compound & symmetry & system & method & adsorption energy of whole H2 in r2SCAN [eV] \\
\hline
(110)-oriented ZnCuAgSiTe$_4$ surface & I$\bar{4}$, no. 82 & - & r2SCAN meta-GGA & -0.07 \\
(0001)-oriented Ga$_3$IrTi$_2$ surface & P6$_3$/mmc, no. 194 & - & r2SCAN meta-GGA & -0.19 \\
ScTiN2 & R-3m & (10-14) surface & r2SCAN meta-GGA & -0.11 \\
(112)-oriented orthorhombic chromium orthovanadate surface & Cmcm, no. 63 & - & r2SCAN meta-GGA & -0.21 \\
Y2Zr2N3 & R-3m & (01-18) surface & r2SCAN meta-GGA & -0.11 \\
(10$\bar{1}$4)-oriented calcite-type gallium borate surface & - & - & r2SCAN meta-GGA & -0.12 \\
(010)-oriented Co$_5$Sc$_2$B$_4$ surface & Fmmm, no. 69 & - & r2SCAN meta-GGA & -0.18 \\
(105)-oriented LaGeSi surface & I4$_1$md, no. 109 & - & r2SCAN meta-GGA & -0.15 \\
(0001)-oriented Pb$_3$Li$_8$ surface & R$\bar{3}$m, no. 166 & - & r2SCAN meta-GGA & -0.06 \\
cesium pentaborate (CsB$_5$O$_8$) & Pnma, no. 62 & (100)-oriented surface & r2SCAN meta-GGA & -0.08 \\
ZnSn(BO3)2 & R-3 & (0001) surface & r2SCAN meta-GGA & -0.18 \\
(001)-oriented Ga$_2$Fe$_6$N surface & P4/mmm, no. 123 & - & r2SCAN meta-GGA & -0.33 \\
(010)-oriented TaSc$_2$N$_3$ surface & Pnma, no. 62 & - & r2SCAN meta-GGA & -0.10 \\
(010)-oriented GaHfGe surface & Cmcm, no. 63 & - & r2SCAN meta-GGA & -0.29 \\
(10$\bar{1}$)-oriented Er$_2$Dy$_3$S$_6$ surface & C2/m, no. 12 & - & r2SCAN meta-GGA & -0.18 \\
ScTa2C3 & C2/m & (131) surface & r2SCAN meta-GGA & -0.16 \\
(31$\bar{1}$)-oriented Hf$_3$MgN$_4$ surface & C2/m, no. 12 & - & r2SCAN meta-GGA & -0.13 \\
Zr4CuAl & I422 & (211) surface & r2SCAN meta-GGA & -0.39 \\
(01$\bar{1}$11)-oriented SnCrO$_2$ surface & R$\bar{3}$m, no. 166 & - & r2SCAN meta-GGA & -0.12 \\
Ba2HfO4 & I4/mmm & (001) surface & r2SCAN meta-GGA & -0.11 \\
(111)-oriented KSbO3-type Ru$_3$Bi$_3$O$_{11}$ surface & - & - & r2SCAN meta-GGA & -0.27 \\
(100)-oriented orthorhombic zinc silicon nitride surface & - & - & r2SCAN meta-GGA & -0.10 \\
(001)-oriented ZnBa$_4$Si$_3$ surface & Pmm2, no. 25 & - & r2SCAN meta-GGA & -0.11 \\
(112)-oriented LaSeS surface & P2$_1$/c, no. 14 & - & r2SCAN meta-GGA & -0.10 \\
(010)-oriented In$_2$PdCa surface & Cmcm, no. 63 & - & r2SCAN meta-GGA & -0.08 \\
Ti4Fe2As3 & Amm2 & (131) surface & r2SCAN meta-GGA & -0.40 \\
(100)-oriented MgKAs surface & P4/nmm, no. 129 & - & r2SCAN meta-GGA & -0.08 \\
Ta2NbC3 & Immm & (103) surface & r2SCAN meta-GGA & -0.10 \\
(10$\bar{1}$7)-oriented Y$_4$TeS$_2$ surface & R$\bar{3}$m, no. 166 & - & r2SCAN meta-GGA & -0.24 \\
(130)-oriented InCdAgSe$_3$ surface & C222$_1$, no. 20 & - & r2SCAN meta-GGA & -0.05 \\
(01$\bar{1}$4)-oriented Ti$_2$ScN$_3$ surface & P$\bar{3}$m1, no. 164 & - & r2SCAN meta-GGA & -0.10 \\
(150)-oriented Nb$_4$Bi$_5$NaO$_{18}$ surface & Cm, no. 8 & - & r2SCAN meta-GGA & -0.09 \\